Crystal	Case	Functional	Remark	Result
CH$_{2}$CCHC(CH$_{2}$)O* dissociation to CH$_{2}$C(O)CHCCH* + H* on the RuAl(110) surface exposing both Al and Ru	-	harmonic transition-state theory on RPBE//rev-vdW-DF2	-	log10(k$_{1}$/s⁻¹), forward step, T = 200 °C 11.6; log10(k$_{1}$/s⁻¹), forward step, T = 300 °C 11.9; log10(k$_{1}$/s⁻¹), forward step, T = 400 °C 12.1; log10 of the reverse reaction rate per site in s⁻¹ at unit coverages and 300 °C 8.1
GaN	missing Ga atom paired with a B substitutional on Ga, lowest-energy structure taken separately for each charge	hybrid DFT (HSE06)	the spin is unsure; not checked against measurements	defect level E(0/-1) − E$_{v}$, hydrostatic strain with ΔV/V₀ = +1.5% 1.421 eV; CTL (0/-1) referenced to the valence band edge, +2% in-plane biaxial strain on (001) 1.361 eV; defect level E(0/-1) − E$_{v}$ in the most stable orientation, uniaxially stressed along [100] to +1% strain 1.398 eV